TlRbS (110) surface [No. 12], film thickness 16.8 Å
functional: DFT (PBEsol)
ionization potential: 3.72 eV

Na4TlI5 [Immm], (010) surface, 9.9 Å film
functional: r2SCAN meta-GGA
ionization potential: 5.81 eV